First-principles data

formula, symmetry, functional, result
Ba3Mg2Zn4, C2/m, DFT (r2SCAN), elastic stiffness C11 31.1 GPa; elastic stiffness C12 27.3 GPa; elastic stiffness C13 15.1 GPa; elastic stiffness C22 36.6 GPa; elastic stiffness C23 23.8 GPa; elastic stiffness C33 35.9 GPa
triclinic C₈H₁₂O₂, "P1̄, no. 2", r²SCAN+rVV10, elastic stiffness C45 1.3 GPa; elastic stiffness C46 -1.2 GPa; elastic stiffness C56 -2.4 GPa
TiV, Pm, DFT (r2SCAN), elastic stiffness C46 3.4 GPa
V4GaSnC2, P-6m2, DFT (r2SCAN), elastic stiffness C11 304 GPa; elastic stiffness C12 91.8 GPa; elastic stiffness C13 106 GPa; elastic stiffness C33 272 GPa; elastic stiffness C44 117 GPa